Simulation summary

Q: What does LAK on r²SCAN geometries give for an O atom (bonded to 1 In and 2 Ga at 1.81 to 2.10 Å) in InGaZnO4 (amorphous, quench rate = 3 K/ps) (defect-free, quenched sample 3) (remark: such values missed their lab check; a learned potential made the glass)?
A: The oxygen-17 quadrupolar coupling C_Q is 3.39 MHz.